First-principles data

Crystal; Symmetry; Case; Functional; Result
As3Ga7N3Sb; Imm2; under uniaxial strain of -1% in the [100] direction; r²SCAN; "energy relative to the unstrained structure 0.836 meV/atom; longitudinal stress in uniaxial tension (+) or compression (−) -1.364 GPa"
Ag5LaSe4; C2/m; -; r²SCAN; "lattice parameter a 8.636 Å; b 14.39 Å; unit-cell edge length c 4.403 Å; ρ 6.717 g/cm3; nearest-neighbor distance averaged over all atoms 2.687 Å; conventional unit cell angle β 116.0 deg"
CrFe3Te4; P-43m; -; GGA-PBEsol; net magnetic moment μ 0.95 μ_B/atom
Au2CrNi; I-4m2; -; TASK; "D(E) averaged from about 0.4 eV below to about 0.4 eV above EF 0.773 states/eV per atom; spin polarization around the Fermi energy -24.49 %; maximum spin magnetic moment on a single atom 3.876 Bohr magnetons"